DFT results

Al5N4P (I-4m2), neutral Al vacancy (site 3 of 3), 50-atom cell
functional: PBEsol
N(E) within ~0.4 eV of EF: 0.133 states/eV per atom

WP2 (Cmc2_1), Sn substituting for P (Sn_P) (4-fold site), 1 in 24
functional: r²SCAN
N(E) within ~0.4 eV of EF: 0.206 states/eV per atom

Zr10IrSb5 (C2), Sc substituting for Zr (site 4 of 6), 1 in 20
functional: r²SCAN+SOC
N(E) within ~0.4 eV of EF: 0.744 states/eV per atom

L12 Ni3Sn, Ca substituting for Ni (Ca_Ni), 16.7% Ca
functional: r²SCAN+SOC
N(E) within ~0.4 eV of EF: 0.746 states/eV per atom

Ag2In (P-6m2), Zn substituting for In (Zn_In) (site 1 of 3), 1 in 16
functional: HSE06
remark: doubtful
N(E) within ~0.4 eV of EF: 0.218 states/eV per atom

BaAu3Bi3 (P6_3/m), neutral vacancy on the Bi sublattice (V_Bi), 28-atom cell
functional: HSE06
N(E) within ~0.4 eV of EF: 0.305 states/eV per atom

YAg7Al5 (C2), neutral antisite Ag on the Al sublattice (Ag_Al) (site 3 of 3), 26-atom cell
functional: r²SCAN
N(E) within ~0.4 eV of EF: 0.308 states/eV per atom

PdNi5PtGe4 (P3m1), Al substituting for Ge (Al_Ge) (8-fold site), 1 in 12
functional: HSE12s
N(E) within ~0.4 eV of EF: 0.328 states/eV per atom